Calculated properties

Compound  Symmetry  Case  Theory  Result
C49 zirconium disilicide  -  -3% biaxial strain in the (001) plane, other dimensions held  DFT (PBEsol)  lowest optical phonon at the zone centre (negative if imaginary) 175.3 cm⁻¹
CaYCo2Ge2  P-3m1  -  hybrid DFT (HSE06)  density of states within about 0.2 eV of the Fermi level 0.665 states/eV per atom; shear modulus (Hill average) 39.55 GPa; Young's modulus (Hill average) 102.9 GPa; elastic constant C11 166.3 GPa; elastic constant C12 74.72 GPa; elastic constant C13 64.70 GPa